Computed values

Crystal & Case & Functional & Remark & VBM-referenced vertical level of monoclinic ZrO$_2$, charge +1 to +2 [eV] & Structural relaxation energy after vertical charging, q = +1 to q = +2 [eV] & ΔQ (+2/+1) [amu^½ Å] \\
\hline
an O vacancy near the interface of monoclinic ZrO2(001) on amorphous SiO2 & 0.6 Å into the amorphous SiO2 from interface 2, at a site bonded to 1 Si + 1 Zr & HSE06 & one site in one model; a metastable level; not converged with the cell's size; this method missed its lab check; includes rebonding & 0.63 & 3.58 & 12.0 \\